Calculated properties

With PBEsol, we obtain for volume diffusion of chlorine in rhodium (remark: the same calculation in r2SCAN missed its lab check) a migration barrier of the Cl_Rh–V_Rh complex of 2.39 eV and a migration barrier of the Cl interstitial or interstitialcy of 1.51 eV.